Within r2SCAN meta-GGA, AgCa in P4/mmm (remark: doubtful: the cell and its end members may not have kept one structure) is found to have a mixing enthalpy (reference states: Ca and Ag, both in space group Fm-3m) of -280.0 meV per atom.